First-principles data

HSE06 ΔSCF on r2SCAN+rVV10 geometries predicts that a surface Al atom (bonded to 5 O, and to F of the adsorbate; 1.9 Å below the adsorbate-free surface's top heavy atom) beside intact adsorbed TiF4 on amorphous Al<sub>2</sub>O<sub>3</sub> with 7.2 OH groups/nm² (surface concentration Γ = 0.90 nm⁻²) (remark: its lab check passed, but had no case like this; one small patch, and a learned potential made the glass; the surface is metastable, as it has a lower form; partly dissociated, with a bond stretched by over 18%; its calibration, in a metal, may not carry over; a bond of the surface opens) has an Al 2p3/2 core ionization energy (relative to the vacuum level of the surface with no adsorbate, calibrated using one experimental peak) of 79.72 eV.